First-principles data

Formula  Case  Method  Remark  Result
bare Al(111) following sulfur adsorption, 7.3 × 10¹⁴ cm⁻² S added  reaction H2S(g) → S(surface) + H2(g), 0.83 nm² surface cell  RPBE//r2SCAN+rVV10  r2SCAN+rVV10 missed its lab check; a rebuilt layer, which a real surface needn't reach  average reaction energy from zero to this coverage -1.27 eV
initially bare NiAl(110), after adsorbing 8.7 Br per nm²  reaction 1/2 Br2(g) → Br(surface), 0.92 nm² cell  r2SCAN+rVV10  this method missed its lab check  average reaction energy from zero to this coverage -1.90 eV; ΔE_r averaged over the coverage interval starting at 4.3 nm⁻² and ending at this coverage -1.84 eV
rearranged form of amorphous Si3N4 with NH2 and NH, after adsorbing 5.2 HCl per nm²  reaction HCl(g) → HCl(surface, split or whole), 1.16 nm² cell  r2SCAN+rVV10  not checked against measurements; a rebuilt layer, which a real surface needn't reach; its edge-sharing tetrahedra may be unusually reactive; one patch of a glass that a learned potential made  average reaction energy from zero to this coverage -1.50 eV; ΔE_r averaged over the coverage interval starting at 3.4 nm⁻² and ending at this coverage -1.12 eV
clean p(2×2)-reconstructed Si(100) surface with asymmetric (buckled) dimers after uptake of 6.8 H atoms/nm²  reaction 1/2 H2(g) → H(surface), 1.18 nm² surface cell  RPBE//r2SCAN+rVV10  r2SCAN+rVV10 missed its lab check on metals  average reaction energy from zero to this coverage -0.88 eV; ΔE_r averaged over the coverage interval starting at 5.1 nm⁻² and ending at this coverage -0.92 eV
initially bare amorphous HfO2, after replacing 0.8 O per nm² by S  reaction O(surface) + H2S(g) → S(surface) + H2O(g), 1.20 nm² cell  HSE06//r2SCAN+rVV10  not checked against measurements; one patch of a glass that a learned potential made  average reaction energy from zero to this coverage -0.45 eV
GaN(0001), with OH on three in four of the top Ga atoms and H2O on the rest, after replacing 5.7 OH per nm² by Br  reaction OH(surface) + 1/2 Br2(g) → Br(surface) + 1/2 O2(g) + 1/2 H2(g), 1.05 nm² cell  rev-vdW-DF2//r2SCAN+rVV10  not checked against measurements; a rebuilt layer, which a real surface needn't reach; the polar slab has an unscreened field; the starting surface has a lower form  average reaction energy from zero to this coverage 1.50 eV
α-quartz SiO2(0001) with 9.7 OH per nm² before adsorption, all in geminal Si(OH)2 pairs, after taking up 5.6 HCl per nm²  reaction HCl(g) → HCl(surface, split or whole), 1.44 nm² surface cell  rev-vdW-DF2//r2SCAN+rVV10  not checked against measurements  average reaction energy from zero to this coverage -0.30 eV; ΔE_r averaged over the coverage interval starting at 4.2 nm⁻² and ending at this coverage -0.21 eV
AlN(10-10), with one NH2 on each top Al and one H on each top N, after adsorbing 2.2 HCl per nm²  reaction HCl(g) → HCl(surface, split or whole), 0.93 nm² surface cell  RPBE//r2SCAN+rVV10  not checked against measurements  average reaction energy from zero to this coverage -1.07 eV; ΔE_r averaged over the coverage interval starting at 1.1 nm⁻² and ending at this coverage -1.05 eV
H adsorbed on clean TiN(100), coverage 11.2 nm⁻²  reaction H(g) → H(surface), 0.71 nm² surface cell  RPBE//r2SCAN+rVV10  not checked against measurements; a rebuilt layer, which a real surface needn't reach  average reaction energy from zero to this coverage -2.16 eV
initially bare α-Al2O3(0001), after adsorbing 7.3 HF per nm²  reaction HF(g) → HF(surface, split or whole), 1.37 nm² cell  r2SCAN+rVV10  not checked against measurements; a rebuilt layer, which a real surface needn't reach  average reaction energy from zero to this coverage -2.11 eV; ΔE_r averaged over the coverage interval starting at 5.1 nm⁻² and ending at this coverage -1.57 eV
initially bare bixbyite-type In2O3(111) after O → 2 Br exchange at 1.7 O sites per nm²  reaction O(surface) + Br2(g) → 2 Br(surface) + 1/2 O2(g), 1.78 nm² surface cell  rev-vdW-DF2//r2SCAN+rVV10  not checked against measurements  average reaction energy from zero to this coverage -1.45 eV
bare Cu(110) following bromine adsorption, 5.6 × 10¹⁴ cm⁻² Br added  reaction Br(g) → Br(surface), 0.72 nm² surface cell  r2SCAN+rVV10  this method missed its lab check  average reaction energy from zero to this coverage -3.58 eV
hydroxylated anatase TiO2(001), with 4.7 terminal OH per nm², after adsorbing 4.7 HCl per nm²  reaction HCl(g) → HCl(surface, split or whole), 1.28 nm² cell  HSE06//r2SCAN+rVV10  not checked against measurements  average reaction energy from zero to this coverage -0.72 eV; ΔE_r averaged over the coverage interval starting at 3.1 nm⁻² and ending at this coverage -0.64 eV
bare Mo(110) following sulfur adsorption, 1.2 × 10¹⁴ cm⁻² S added  reaction 1/2 S2(g) → S(surface), 0.84 nm² surface cell  rev-vdW-DF2//r2SCAN+rVV10  r2SCAN+rVV10 missed its lab check  average reaction energy from zero to this coverage -3.75 eV
Si0.5Ge0.5(100), with OH on each dimer's Si and H on its Ge, on alternate sides of the row, after replacing 2.4 OH per nm² by F  reaction OH(surface) + HF(g) → F(surface) + H2O(g), 1.23 nm² cell  RPBE//r2SCAN+rVV10  r2SCAN+rVV10 missed its lab check on metals; one random arrangement of the alloy  average reaction energy from zero to this coverage -0.45 eV; ΔE_r averaged over the coverage interval starting at 1.6 nm⁻² and ending at this coverage -0.46 eV
bare Pd(110) following chlorine adsorption, 14.0 × 10¹⁴ cm⁻² Cl added  reaction 1/2 Cl2(g) → Cl(surface), 0.86 nm² surface cell  r2SCAN+rVV10  this method missed its lab check; a rebuilt layer, which a real surface needn't reach; its electronic state is in doubt; r2SCAN+rVV10's magnetism here may be an artefact  average reaction energy from zero to this coverage -1.48 eV; ΔE_r averaged over the coverage interval starting at 9.3 nm⁻² and ending at this coverage -0.96 eV
2D MoS2 (one monolayer thick) after swapping 5.7 S atoms per square nanometre for F  reaction S(surface) + 1/2 F2(g) → F(surface) + 1/2 S2(g), 1.40 nm² surface cell  RPBE//r2SCAN+rVV10  not checked against measurements; a rebuilt layer, which a real surface needn't reach  average reaction energy from zero to this coverage -0.42 eV
initially bare Ru(0001), after adsorbing 23.8 H per nm²  reaction H(g) → H(surface), 0.76 nm² cell  RPBE//r2SCAN+rVV10  r2SCAN+rVV10 missed its lab check  average reaction energy from zero to this coverage -2.40 eV
hydroxylated wurtzite ZnO(0001) (5.6 bridging OH/nm²) with 3.7 OH/nm² exchanged for F  reaction OH(surface) + HF(g) → F(surface) + H2O(g), 1.08 nm² surface cell  r2SCAN+rVV10  not checked against measurements; the polar slab has an unscreened field  average reaction energy from zero to this coverage -0.43 eV; ΔE_r averaged over the coverage interval starting at 1.9 nm⁻² and ending at this coverage -0.37 eV
fluorinated m-ZrO2(001), 7.5 bridging F nm⁻², after an uptake of 7.5 HF nm⁻²  reaction HF(g) → HF(surface, split or whole), 1.07 nm² surface cell  rev-vdW-DF2//r2SCAN+rVV10  not checked against measurements; a rebuilt layer, which a real surface needn't reach  average reaction energy from zero to this coverage -1.25 eV; ΔE_r averaged over the coverage interval starting at 5.6 nm⁻² and ending at this coverage -1.14 eV
Br-substituted a-InGaZnO4 (initially bare, 3.4 O nm⁻² replaced, 2 Br for each)  reaction O(surface) + Br2(g) → 2 Br(surface) + 1/2 O2(g), 1.16 nm² surface cell  RPBE//r2SCAN+rVV10  not checked against measurements; a rebuilt layer, which a real surface needn't reach; one patch of a glass that a learned potential made  average reaction energy from zero to this coverage -0.36 eV
rearranged form of bare β-Ga2O3(010), after adsorbing 10.2 HCl per nm²  reaction HCl(g) → HCl(surface, split or whole), 1.37 nm² cell  RPBE//r2SCAN+rVV10  not checked against measurements; a rebuilt layer, which a real surface needn't reach  average reaction energy from zero to this coverage -0.78 eV; ΔE_r averaged over the coverage interval starting at 7.3 nm⁻² and ending at this coverage 0.09 eV
HF-covered InP(110) (2.0 HF/nm², initially bare)  reaction HF(g) → HF(surface, split or whole), 1.47 nm² surface cell  r2SCAN+rVV10  this method missed its lab check on metals; a rebuilt layer, which a real surface needn't reach  average reaction energy from zero to this coverage -1.19 eV; ΔE_r averaged over the coverage interval starting at 0.7 nm⁻² and ending at this coverage -1.31 eV
initially bare RuAl(110), after adsorbing 12.0 N per nm²  reaction N(g) → N(surface), 1.00 nm² cell  rev-vdW-DF2//r2SCAN+rVV10  r2SCAN+rVV10 missed its lab check; a rebuilt layer, which a real surface needn't reach; r2SCAN+rVV10's magnetism here may be an artefact  average reaction energy from zero to this coverage -5.65 eV